triclinic ordered CaZn0.75Hg0.25As (P1) by PBE0 → volume 24 Å³ per atom